{"formula": "C on Si's site with added F near the interface of SiO2 on the polar faces of 4H-SiC", "case": "5.8 Å into the 4H-SiC from interface 1, the Si face, (0001), of 4H-SiC against SiO2", "xc": "r²SCAN", "remark": "one site in one model; not checked against measurements", "fluorine binding energy (> 0 if bound) relative to the interstitial 7.3 Å within 4H-SiC, E_F at mid-gap of 4H-SiC [eV]": -0.15, "E_b (positive = bound) vs. F_i at 7.3 Å depth in 4H-SiC, E_F = E_CBM of 4H-SiC [eV]": -0.29}